Computed values

KLaP<sub>2</sub>Se<sub>6</sub>(100) surface (P2<sub>1</sub>/c, #14); r2SCAN+rVV10; surface energy γ: 0.19 J m⁻²